| compound | system | theory | remark | quadrupole coupling C_Q of ⁶⁷Zn [MHz] | field-gradient asymmetry η |
|---|---|---|---|---|---|
| reduced-density amorphous InGaZnO4 (ρ = 4.75 g cm⁻³) | Zn atom (bonded to 4 O; 3.24 Å from the defect) at interstitial H (charge -1; as H on metal; nearest metals In at 1.7 Å, Zn at 3.2 Å, Ga at 3.4 Å, Ga at 3.7 Å and Zn at 3.8 Å) | DFT-r2SCAN | such values missed their lab check; a learned potential made the glass; usually not the lowest form at this charge | 31.4 | 0.49 |